DFT results

compound  space group  case  functional  remark  result
NiCuAl₄  C2/m  -  PBEsol  -  mean atomic volume 13.6 A^3/atom
AuCu3-type GdSn₃  -  -  MACE-MPA-0 (machine-learned potential)  not the ground state; without LO-TO splitting  top zone-centre optical mode 123 cm^-1
ScTi₃Bi₂P₂  P3̄m1  ordered, space group P3m1, 2% unlike pairs  r2SCAN+SOC  -  mean atomic volume 19.7 A^3/atom
Na₂PtC₆N₆  P3̄1m  -  PET-OMAD-S (machine-learned potential)  -  mean atomic volume 17.3 A^3/atom